Computed values

rev-vdW-DF2 predicts that one Cu dopant at a first-layer W lattice site of the W(110) slab (remark: this method missed its lab check on pure metals) has a reaction energy ΔE for host + Cu(s) → Cu-substituted host + W(s) of 0.37 eV and an E_segr from a like site at 4.4 Å depth to this site (negative if exothermic) of -1.10 eV.
rev-vdW-DF2 predicts that substitutional Ti on the Se site in freestanding 1T-PtSe₂ monolayer has a stable charge state at midgap Fermi level of 0.00 e.
HSE06 ΔSCF on r2SCAN+rVV10 geometries gives a Ge atom (bonded to 4 Cl) of gaseous germanium tetrachloride (GeCl4) (isolated molecule) (remark: a 3p hole stands in for the 3d one) a Ge 3d5/2 binding energy (referenced to the vacuum level, calibrated to one measured line) of 39.52 eV and a Ge 3d5/2 chemical shift referenced to the germanium atom bonded to 4 H in the free GeH₄ molecule of 2.67 eV.
a collision-limit estimate on CCSD(T)//PBE0-D3(BJ) predicts that the gas-phase reaction GeH3(NEtMe) → GeH3 + NEtMe (remark: not checked against measurements) has an upper limit of log10 k∞ (k∞ in s⁻¹) at 200 °C of -14.2, an upper limit of log10 k∞ (k∞ in s⁻¹) at 300 °C of -8.5 and an upper limit of log10 k∞ (k∞ in s⁻¹) at 400 °C of -4.5.